Simulation summary

## CoAl4Ni2Cu (P4mm)
r2SCAN meta-GGA results
stiffness matrix element C13: 130.9 GPa
stiffness matrix element C33: 225.1 GPa
stiffness matrix element C44: 131.7 GPa
max. atomic spin moment ms: 0.778 μB
Poisson's ratio νH in the Hill approximation: 0.273
longitudinal wave speed cL in a polycrystal: 6.842 km s⁻¹

## CuZnGaO3 (P3m1)
r2SCAN+D3(BJ) results
cell volume per atom: 10.0 Å³ per atom

## AgLuS2 (R-3m)
r2SCAN meta-GGA results
density ρ: 6.962 g cm⁻³
mean nearest-neighbour (NN) spacing: 2.718 angstrom
a: 3.909 angstrom
cell length c: 18.76 angstrom
⟨dNN⟩ (Lu site, 6-fold coordination): 2.690 angstrom

## Sr2CuZn2Sb3 (P63/mmc), at 1 GPa
r2SCAN meta-GGA results
cell volume per atom: 26.3 Å³ per atom

## Sr6TaSe8 (Fm-3m)
DFT-LDA results
calculated Eg: 0.00 eV

## Ca3Ag3BiP2 (P-6)
DFT-LDA results
calculated Eg: 0.00 eV

## Mg3Cd2ZnO6 (P3m1)
HSE06 hybrid DFT results
cell volume per atom: 13.4 Å³ per atom

## Nb4WCr3N4 (Amm2)
DFT (PBEsol) results
remark: without LO-TO splitting
ω_max(Γ): 632 cm⁻¹

## La2Au6Al (P-3m1), -1.6% uniaxial strain along [0001]
HSE06 hybrid DFT results
calculated Eg: 0.00 eV

## InAl3P3As (P3m1)
DFT (PBEsol) results
formation energy per atom: -0.42 eV/atom

## Sc4AsSe3 (Cmmm), +3% uniaxial strain along [010], other dimensions held
r2SCAN meta-GGA results
mean nearest-neighbour (NN) spacing: 2.713 angstrom
d_min(Se–first shell): 2.741 angstrom
longest center-to-vertex distance in the Se coordination polyhedron: 2.947 angstrom

## PdRu7Ge4 (P-3m1)
optPBE-vdW results
magnetization M: 0.09 μB per atom